| compound | symmetry | case | theory | remark | result | experimental value |
|---|---|---|---|---|---|---|
| CdSc2InN | P4/mmm | - | N12 | - | lowest optical-branch frequency at the BZ center (negative for an imaginary mode) 60.62 cm⁻¹ | - |
| Ca3Se2Te | P-3m1 | at 2 GPa | r²SCAN | - | lowest optical-branch frequency at the BZ center (negative for an imaginary mode) 88.54 cm⁻¹; κl,avg (300 K) 8.707 W/m·K; phonon thermal conductivity κph in the plane normal to c at 300 K 8.608 W/m·K; c-axis lattice thermal conductivity at 300 K 8.905 W/m·K; isotropic average of the lattice thermal conductivity tensor at 300 K in the absence of isotopic disorder 9.199 W/m·K | - |
| MoN | P63/mmc | +1% uniaxial strain along [0001], other dimensions held | r²SCAN | - | lowest optical-branch frequency at the BZ center (negative for an imaginary mode) 109.3 cm⁻¹ | - |
| GeBi4Te7 | P-3m1 | +1.5% shear strain between [1-100] and [0001] | GFN1-xTB (tight binding) | - | lowest optical-branch frequency at the BZ center (negative for an imaginary mode) -154.7 cm⁻¹ | - |
| Hg4CdSe2Te3 | Imm2 | +1% biaxial strain in the (010) plane, other dimensions held | Stillinger-Weber (force field) | - | lowest optical-branch frequency at the BZ center (negative for an imaginary mode) 32.28 cm⁻¹ | - |
| Cu2CdSnSe3Te | Cm | - | LDA | - | lowest optical-branch frequency at the BZ center (negative for an imaginary mode) 46.76 cm⁻¹ | - |
| In2SnTe5 | P1 | - | r²SCAN | - | lowest optical-branch frequency at the BZ center (negative for an imaginary mode) 30.22 cm⁻¹ | - |
| Cu3Sn | I4/mmm | - | HSE06 | - | lowest optical-branch frequency at the BZ center (negative for an imaginary mode) 94.86 cm⁻¹ | - |
| Pd2Cd5Cu | Cmmm | - | PET-OMat-S (machine-learned potential) | doubtful: it relaxed to a cell whose proportions differ from the given one's by over 8% | lowest optical-branch frequency at the BZ center (negative for an imaginary mode) 26.86 cm⁻¹ | - |
| Sr2CdBi2 | Cmc21 | - | r²SCAN | - | lowest optical-branch frequency at the BZ center (negative for an imaginary mode) 41.59 cm⁻¹ | - |
| RbLi2As | R-3m | - | PBEsol+D3(BJ) | - | lowest optical-branch frequency at the BZ center (negative for an imaginary mode) 55.59 cm⁻¹ | - |
| Sc6SiGeC2 | Fm-3m | +1.6% biaxial strain in the (001) plane | LDA | - | lowest optical-branch frequency at the BZ center (negative for an imaginary mode) 80.81 cm⁻¹ | - |
| palmierite-type Ba3Nb2O8 | R-3m | -1% biaxial strain in the (10-10) plane | PBEsol | - | lowest optical-branch frequency at the BZ center (negative for an imaginary mode) -60.00 cm⁻¹; average ε∞ 3.906; n_avg (long-wavelength limit, mean over directions) 1.976 | - |
| Cu2VTeS3 | Cm | +1.5% biaxial strain in the (001) plane | rVV10 | - | lowest optical-branch frequency at the BZ center (negative for an imaginary mode) 72.71 cm⁻¹ | - |
| SrCaO2 | Pnma | - | r²SCAN | - | lowest optical-branch frequency at the BZ center (negative for an imaginary mode) 11.23 cm⁻¹; average ε∞ 3.531; n_avg (long-wavelength limit, mean over directions) 1.879 | - |
| SrIrGe2 | R-3m | +2.25% biaxial strain in the (0001) plane | HSE12s | - | lowest optical-branch frequency at the BZ center (negative for an imaginary mode) 49.52 cm⁻¹ | - |
| TiGeSi2O8 | Immm | -1.6% biaxial strain in the (001) plane | r²SCAN | - | lowest optical-branch frequency at the BZ center (negative for an imaginary mode) 122.6 cm⁻¹; average ε∞ 4.322; n_avg (long-wavelength limit, mean over directions) 2.079 | - |
| Ge7Si3 | R3m | +1.6% biaxial strain in the (11-20) plane | MACE-MPA-0 (machine-learned potential) | - | lowest optical-branch frequency at the BZ center (negative for an imaginary mode) 51.66 cm⁻¹ | - |
| Mo2TiS3Se3 | P3m1 | - | r2SCAN+rVV10 | - | lowest optical-branch frequency at the BZ center (negative for an imaginary mode) 26.92 cm⁻¹ | - |
| SrPdAl3 | I4mm | +2.25% shear strain between [001] and [110] | r²SCAN | - | lowest optical-branch frequency at the BZ center (negative for an imaginary mode) 105.5 cm⁻¹ | - |
| NbRh5 | Cmmm | -1.2% biaxial strain in the (001) plane | PET-OMAD-S (machine-learned potential) | - | lowest optical-branch frequency at the BZ center (negative for an imaginary mode) 144.8 cm⁻¹ | - |
| Hf2SSe2Te | P3m1 | - | rVV10 | - | lowest optical-branch frequency at the BZ center (negative for an imaginary mode) 20.81 cm⁻¹ | - |
| barium telluride | P63/mmc | at 1.5 GPa | PBEsol | - | lowest optical-branch frequency at the BZ center (negative for an imaginary mode) 62.19 cm⁻¹; average ε∞ 6.357; n_avg (long-wavelength limit, mean over directions) 2.521; birefringence (ne − no) 0.015 | BaTe (cubic, Fm-3m) at ambient pressure: refractive index = 2.44 (at 589 nm, 298 K); BaTe (rock-salt, Fm-3m) at ambient pressure: electronic permittivity = 5.3 |
| Ru2CoAl3 | P4/mmm | - | LDA | - | lowest optical-branch frequency at the BZ center (negative for an imaginary mode) 134.1 cm⁻¹ | - |
| Au2In3Sb | R3m | - | PET-OMAD-S (machine-learned potential) | - | lowest optical-branch frequency at the BZ center (negative for an imaginary mode) 22.32 cm⁻¹ | - |
| Pb2ZnSnTe4 | R-3m | on the lattice of Pb2CdSnTe4 | PBEsol | - | lowest optical-branch frequency at the BZ center (negative for an imaginary mode) -28.11 cm⁻¹ | - |
| rubidium hexafluorotantalate | Fm-3m | +2% uniaxial strain along [001] | PBEsol | - | lowest optical-branch frequency at the BZ center (negative for an imaginary mode) 18.88 cm⁻¹; average ε∞ 1.696; n_avg (long-wavelength limit, mean over directions) 1.302; birefringence (ne − no) -0.003 | - |
| Cu3Au2Sn | C2/m | -3% biaxial strain in the (010) plane | r²SCAN | - | lowest optical-branch frequency at the BZ center (negative for an imaginary mode) 64.00 cm⁻¹ | - |
| K2NaH2F | Cm | -2.4% biaxial strain in the (001) plane | PBEsol | - | lowest optical-branch frequency at the BZ center (negative for an imaginary mode) 57.01 cm⁻¹; average ε∞ 2.649; n_avg (long-wavelength limit, mean over directions) 1.628 | - |
| rhombohedral potassium niobate | R3m | - | PBEsol | - | lowest optical-branch frequency at the BZ center (negative for an imaginary mode) 179.4 cm⁻¹; κl,avg (300 K) 8.808 W/m·K; phonon thermal conductivity κph in the plane normal to c at 300 K 9.122 W/m·K; c-axis lattice thermal conductivity at 300 K 8.181 W/m·K; isotropic average of the lattice thermal conductivity tensor at 300 K in the absence of isotopic disorder 8.858 W/m·K | KNbO3 (orthorhombic, Amm2): thermal conductivity = 4 W/(m K) |
| AgAsCO | P21/m | - | r2SCAN+D3(BJ) | - | lowest optical-branch frequency at the BZ center (negative for an imaginary mode) 24.30 cm⁻¹ | - |
| BaCaMg2 | P4/mmm | - | HSE06 | - | lowest optical-branch frequency at the BZ center (negative for an imaginary mode) 14.29 cm⁻¹ | - |